Calculated properties

| compound | symmetry | case | theory | remark | E_abs for electron photoemission to the conduction band from q = -1 (vertical) [eV] |
|---|---|---|---|---|---|
| ordered Hf₀.₅Zr₀.₅O₂ | Pc | point defect F_O, on the O sublattice with 1 Hf and 2 Zr neighbours, average bond length 2.11 Å, total magnetization 1 μB for q = 0 and 0 μB for q = -1 | DD-r2SCAN | a lower electronic state was found; such values missed their lab check | 1.90 |